Q: What does r2SCAN+U give for Ba4YMo3O12 [Immm]?
A: The mean Bader effective charge Q_B of Ba is 1.59 e, the mean Bader effective charge Q_B of Y is 2.18 e, the mean Bader effective charge Q_B of Mo is 2.43 e and the mean Bader effective charge Q_B of O is -1.32 e.

Task: estimate the r2SCAN+rVV10 result for Sn(OH)Cl3·3H2O [P21/c].
Answer: mean Bader effective charge Q_B of Sn 2.39 e, mean Bader effective charge Q_B of O -1.25 e, mean Bader effective charge Q_B of H 0.64 e and mean Bader effective charge Q_B of Cl -0.61 e

Q: What does r2SCAN give for Au4In2Si [P21/m]?
A: The mean Bader effective charge Q_B of Au is -0.69 e, the mean Bader effective charge Q_B of In is 0.77 e and the mean Bader effective charge Q_B of Si is 1.21 e.

Task: estimate the r2SCAN result for CaGa2Al4 [P42/mnm].
Answer: mean Bader effective charge Q_B of Ca 1.37 e, mean Bader effective charge Q_B of Ga -2.12 e and mean Bader effective charge Q_B of Al 0.72 e

Q: What does r2SCAN give for LaAuS2 [Pbcm]?
A: The mean Bader effective charge Q_B of La is 1.92 e, the mean Bader effective charge Q_B of Au is 0.00 e and the mean Bader effective charge Q_B of S is -0.96 e.

Q: What does r2SCAN+rVV10 give for C24H24N2O8 [P-1]?
A: The mean Bader effective charge Q_B of C is 0.34 e, the mean Bader effective charge Q_B of H is 0.17 e, the mean Bader effective charge Q_B of O is -1.24 e and the mean Bader effective charge Q_B of N is -1.18 e.

Q: What does r2SCAN+rVV10 give for RePCl9 [P-1]?
A: The mean Bader effective charge Q_B of Re is 1.81 e, the mean Bader effective charge Q_B of P is 2.98 e and the mean Bader effective charge Q_B of Cl is -0.53 e.

Task: estimate the r2SCAN+U result for InCrTaO6 [P42nm].
Answer: mean Bader effective charge Q_B of In 2.03 e, mean Bader effective charge Q_B of Cr 2.13 e, mean Bader effective charge Q_B of Ta 3.04 e and mean Bader effective charge Q_B of O -1.20 e

Task: estimate the r2SCAN+rVV10 result for Cs3I2Cl [P-3m1].
Answer: mean Bader effective charge Q_B of Cs 0.83 e, mean Bader effective charge Q_B of I -0.81 e and mean Bader effective charge Q_B of Cl -0.86 e

Task: estimate the r2SCAN result for BaMg6Au4 [P-6m2].
Answer: mean Bader effective charge Q_B of Ba 1.21 e, mean Bader effective charge Q_B of Mg 1.49 e and mean Bader effective charge Q_B of Au -2.54 e

Q: What does r2SCAN give for NaCuHfSe2S [Cmcm]?
A: The mean Bader effective charge Q_B of Na is 0.88 e, the mean Bader effective charge Q_B of Cu is 0.37 e, the mean Bader effective charge Q_B of Hf is 2.12 e, the mean Bader effective charge Q_B of Se is -1.09 e and the mean Bader effective charge Q_B of S is -1.19 e.

Task: estimate the r2SCAN result for ScNbRu2 [Fm-3m].
Answer: mean Bader effective charge Q_B of Sc 1.54 e, mean Bader effective charge Q_B of Nb 1.12 e and mean Bader effective charge Q_B of Ru -1.33 e

Q: What does r2SCAN give for Ag7Zn2Al3 [P2/m]?
A: The mean Bader effective charge Q_B of Ag is -0.38 e, the mean Bader effective charge Q_B of Zn is 0.07 e and the mean Bader effective charge Q_B of Al is 0.84 e.

Task: estimate the r2SCAN result for Mg2Sc3CrS8 [R-3m].
Answer: mean Bader effective charge Q_B of Mg 1.68 e, mean Bader effective charge Q_B of Sc 1.90 e, mean Bader effective charge Q_B of Cr 1.46 e and mean Bader effective charge Q_B of S -1.31 e

Q: What does r2SCAN give for NaCuPaS3 [Cmcm]?
A: The mean Bader effective charge Q_B of Na is 0.89 e, the mean Bader effective charge Q_B of Cu is 0.41 e, the mean Bader effective charge Q_B of Pa is 2.18 e and the mean Bader effective charge Q_B of S is -1.16 e.

Task: estimate the r2SCAN result for La2Pd3PtSi4 [P-4m2].
Answer: mean Bader effective charge Q_B of La 1.60 e, mean Bader effective charge Q_B of Pd -1.02 e, mean Bader effective charge Q_B of Pt -1.34 e and mean Bader effective charge Q_B of Si 0.30 e

Task: estimate the r2SCAN+rVV10 result for K3CmBr6 [P21/c].
Answer: mean Bader effective charge Q_B of K 0.85 e, mean net atomic charge of curium from Bader analysis 1.95 e and mean Bader effective charge Q_B of Br -0.75 e

Task: estimate the r2SCAN result for YScPtGa [Amm2].
Answer: mean Bader effective charge Q_B of Y 1.62 e, mean Bader effective charge Q_B of Sc 1.60 e, mean Bader effective charge Q_B of Pt -2.05 e and mean Bader effective charge Q_B of Ga -1.16 e

Q: What does r2SCAN give for Ca2ZrTiN4 [P2/m]?
A: The mean Bader effective charge Q_B of Ca is 1.42 e, the mean Bader effective charge Q_B of Zr is 2.31 e, the mean Bader effective charge Q_B of Ti is 2.06 e and the mean Bader effective charge Q_B of N is -1.80 e.

Task: estimate the r2SCAN result for Zr6AuZn5 [Immm].
Answer: mean Bader effective charge Q_B of Zr 1.17 e, mean Bader effective charge Q_B of Au -1.83 e and mean Bader effective charge Q_B of Zn -1.04 e

Task: estimate the r2SCAN+U+rVV10 result for RbTlVI6 [P312].
Answer: mean Bader effective charge Q_B of Rb 0.83 e, mean Bader effective charge Q_B of Tl 0.83 e, mean Bader effective charge Q_B of V 1.28 e and mean Bader effective charge Q_B of I -0.49 e

Q: What does r2SCAN+U give for PaWO4 [I-4m2]?
A: The mean Bader effective charge Q_B of Pa is 2.95 e, the mean Bader effective charge Q_B of W is 2.08 e and the mean Bader effective charge Q_B of O is -1.26 e.

Task: estimate the r2SCAN+rVV10 result for C4H4AgF4N2NbO [Cmce].
Answer: mean Bader effective charge Q_B of F -0.71 e

Task: estimate the r2SCAN result for Y4CoRh3 [P4/mmm].
Answer: mean Bader effective charge Q_B of Y 1.57 e, mean Bader effective charge Q_B of Co -1.36 e and mean Bader effective charge Q_B of Rh -1.64 e